Compound  Space group  System  Method  Result
black dioptase (CuSiO3)  R-3  -  r²SCAN  largest atomic moment 0.67 μB; magnetisation 0.00 T; lead of parallel spins over the best other order -22.3 meV per magnetic atom
Ru4Fe3Sc8  Pm-3m  double counting: fixed, bands: r2scan, kelvin: 600  r²SCAN+DMFT at 600 K with a fixed double counting  magnetic ions' share of the states at the poorer edge of the gap by DMFT, taken as 0 if there is no gap or a wide band sets it 0.00 %
Fe3MnSi4  R3  (21-31) surface plane  r²SCAN  surface energy 2.14 J/m2
In2FeLi2O5  Cm  -  r²SCAN+U  formation energy -1.89 eV/atom